Computed values

According to r2SCAN meta-GGA, an O atom (bonded to 2 In and 1 Zn; 3.83 Å from the defect) at interstitial H (charge -1; as a hydroxyl; nearest metals Zn at 2.6 Å, Zn at 2.7 Å, In at 2.7 Å, Ga at 3.1 Å and Ga at 3.3 Å) in am-InGaZnO<sub>4</sub> (remark: such values missed their lab check; a learned potential made the glass; metals trap two of the electrons, and in HSE06 such forms are almost never as stable as charge +1; includes a lasting rearrangement of the glass) has an oxygen-17 quadrupolar coupling C_Q of 5.70 MHz and an electric field gradient asymmetry parameter of 0.22.